Calculated properties

With GGA-PBEsol, we obtain for substitutional iron on the cobalt site (FeCo) in CaCo₂SiP (I4mm, no. 107) (1 of 10 replaced) a substitution energy E_sub of 0.07 eV.
Calculations on Ge substituting for Au in A15 V3Au (Pm-3n) (1 in 8) with HSE yield a substitution energy E_sub of -2.24 eV.
With PET-OMAD-S (machine-learned potential), we obtain for substitutional cadmium on the bismuth site (CdBi) in Pd₉Al₂Bi (P4/mmm, no. 123) (1 of 4 replaced) a substitution energy E_sub of -0.20 eV.
Calculations on substitutional palladium on the rhodium site (PdRh) in L12 TiRh₃ (1 of 24 replaced) with HSE yield a substitution energy E_sub of 0.12 eV.
Calculations on substitutional zirconium on the hafnium site (ZrHf) in ordered Hf₀.₅Ti₁.₅NbN₃ (P4/mmm, no. 123) (1 of 4 replaced) with r2SCAN+SOC (remark: doubtful: it includes the strain energy of another functional's geometry) yield a substitution energy E_sub of 0.02 eV.
With HSE, we obtain for substitutional molybdenum on the manganese site (MoMn) in Hf₂MnB₂ (P4/mbm, no. 127) (1 of 6 replaced) a substitution energy E_sub of -0.97 eV.
With GGA-PBEsol, we obtain for substitutional mercury on the cadmium site (HgCd) (next to 2 S and 2 Se) in Cd₅ZnS₄Se₂ (Pmm2, no. 25) (1 of 20 replaced) a substitution energy E_sub of 0.82 eV.
With MACE-MPA-0 (machine-learned potential), we obtain for substitutional germanium on the copper site (GeCu) in orthorhombic Cu₂ZnSiSe₄ (1 of 8 replaced) a substitution energy E_sub of 1.49 eV.
Calculations on substitutional manganese on the copper site (MnCu) in CsCu₃O₂ (P3̄m1, no. 164) (1 of 18 replaced) with HSE yield a substitution energy E_sub of -0.30 eV.
With HSE, we obtain for Zr substituting for Nb in Nb3Mo5 (Im-3m) (1 in 12) a substitution energy E_sub of 0.60 eV.
Calculations on substitutional germanium on the arsenic site (GeAs) in Th3P4-type Pa₃As₄ (1 of 16 replaced) with PET-MAD-S 1.6 (machine-learned potential) yield a substitution energy E_sub of 1.15 eV.
Calculations on substitutional lead on the indium site (PbIn) (site 2 of 2) in ordered In₀.₇₅Al₀.₂₅As₀.₅Sb₀.₅ (Amm2, no. 38) (1 of 12 replaced) with GGA-PBEsol yield a substitution energy E_sub of 0.91 eV.
Calculations on substitutional zirconium on the niobium site (ZrNb) in Nb₂Ni (I4/mcm, no. 140) (1 of 16 replaced) with HSE yield a substitution energy E_sub of -0.09 eV.
With optPBE-vdW, we obtain for substitutional boron on the carbon site (BC) in Si₄CGe₃ (P3m1, no. 156) (1 of 4 replaced) (remark: doubtful: it includes the strain energy of another functional's geometry) a substitution energy E_sub of -1.20 eV.
With PET-OMat-S (machine-learned potential), we obtain for substitutional chromium on the titanium site (CrTi) in 1T-TiS₂ (1 of 9 replaced) (remark: doubtful: it includes the strain energy of another functional's geometry) a substitution energy E_sub of 2.24 eV.
With LDA, we obtain for substitutional nickel on the cobalt site (NiCo) in TaCo₃ (P6₃/mmc, no. 194) (1 of 18 replaced) (remark: doubtful: it includes the strain energy of another functional's geometry) a substitution energy E_sub of -0.09 eV.
With LDA, we obtain for substitutional germanium on the phosphorus site (GeP) (next to 1 B) in GaBPSb (Cm, no. 8) (1 of 6 replaced) (remark: doubtful: it includes the strain energy of another functional's geometry) a substitution energy E_sub of 1.07 eV.
Calculations on substitutional nickel on the germanium site (NiGe) in A15 Mo₃Ge (Pm3̄n, no. 223) (1 of 8 replaced) with optB88-vdW (remark: doubtful: it includes the strain energy of another functional's geometry) yield a substitution energy E_sub of 0.22 eV.
With SCAN+rVV10, we obtain for substitutional nitrogen on the boron site (NB) (4-fold site) in MgB₄ (Pnma, no. 62) (1 of 32 replaced) (remark: doubtful: it includes the strain energy of another functional's geometry) a substitution energy E_sub of 0.93 eV.
With PET-OMAD-S (machine-learned potential), we obtain for substitutional tin on the aluminum site (SnAl) in W₆IrAl (Pm3̄, no. 200) (1 of 4 replaced) a substitution energy E_sub of 1.60 eV.
Calculations on substitutional magnesium on the molybdenum site (MgMo) in MoP (P3m1, no. 156) (1 of 18 replaced) with GGA-PBEsol yield a substitution energy E_sub of 1.83 eV.
Calculations on substitutional selenium on the tellurium site (SeTe) in Au₃NbTe₄ (P4̄3m, no. 215) (1 of 16 replaced) with GGA-PBEsol yield a substitution energy E_sub of -0.21 eV.
Calculations on substitutional calcium on the magnesium site (CaMg) (6-fold site) in Mg₂PdO₄ (Imma, no. 74) (1 of 16 replaced) with HSE (remark: doubtful: it includes the strain energy of another functional's geometry) yield a substitution energy E_sub of 0.43 eV.
Calculations on palladium at a substitutional site (PdSn) in α-Sn (1 of 32 replaced) with GGA-PBEsol (remark: doubtful) yield a substitution energy E_sub of 0.63 eV.